Calculated properties

Calculations on AlB2-type TiB2 in P6/mmm with GGA-PBEsol yield a ρph(300 K) in the ab plane of 5.953 μΩ-cm, a phonon-limited resistivity along the c axis at 300 K of 7.496 μΩ-cm, a λ of 0.116 and an electron MFP at 300 K of 40.65 nm. Experimentally, TiB2 (P6/mmm) has a resistivity of 7 μΩ cm and a resistivity of 6.5 μΩ cm (single crystal, along c, 293 K).
Calculations on Hf2CSn in R-3m with r²SCAN yield a ρph(300 K) in the ab plane of 17.02 μΩ-cm, a phonon-limited resistivity along the c axis at 300 K of 62.33 μΩ-cm, a λ of 0.546 and an electron MFP at 300 K of 5.813 nm.
With r²SCAN, we obtain for SrPtGa3 in I4mm a ρph(300 K) in the ab plane of 16.74 μΩ-cm, a phonon-limited resistivity along the c axis at 300 K of 23.00 μΩ-cm, a λ of 0.524 and an electron MFP at 300 K of 7.558 nm.
Calculations on BaIrNiZn in R3m with r²SCAN yield a ρph(300 K) in the ab plane of 24.60 μΩ-cm, a phonon-limited resistivity along the c axis at 300 K of 93.40 μΩ-cm, a λ of 0.502 and an electron MFP at 300 K of 7.537 nm.
Calculations on TiNbMoSi in P4mm with r²SCAN yield a ρph(300 K) in the ab plane of 32.06 μΩ-cm, a phonon-limited resistivity along the c axis at 300 K of 44.45 μΩ-cm, a λ of 0.600 and an electron MFP at 300 K of 3.387 nm.
With GGA-PBEsol, we obtain for RuAl4 in P-6m2 a ρph(300 K) in the ab plane of 7.685 μΩ-cm, a phonon-limited resistivity along the c axis at 300 K of 8.464 μΩ-cm, a λ of 0.413 and an electron MFP at 300 K of 12.46 nm.
Calculations on VNb2 in P-3m1 with r²SCAN yield a ρph(300 K) in the ab plane of 40.35 μΩ-cm, a phonon-limited resistivity along the c axis at 300 K of 35.82 μΩ-cm, a λ of 1.523 and an electron MFP at 300 K of 1.572 nm.
With GGA-PBEsol, we obtain for Ti2Si in P4/nmm a ρph(300 K) in the ab plane of 37.94 μΩ-cm, a phonon-limited resistivity along the c axis at 300 K of 60.67 μΩ-cm, a λ of 0.484 and an electron MFP at 300 K of 3.462 nm.